Calculated properties

compound, system, theory, remark, fixed-geometry +2 → +1 level above the valence-band edge of 4H-SiC [eV], E_relax after vertical transition (+2 → +1) [eV], fixed-geometry +1 → +2 level above the valence-band edge of 4H-SiC [eV], E_relax after vertical transition (+1 → +2) [eV], ΔQ between the relaxed geometries of charge states +2 and +1 [amu^½ Å]
vacancy on the C site near the SiO₂-on-4H-SiC(112̄0) interface, "at a depth of 5.3 Å in the 4H-SiC from interface 1, site bound to 4 Si", HSE06, one site in one model; this method missed its lab check, 2.08, 0.55, 0.84, 0.68, 2.2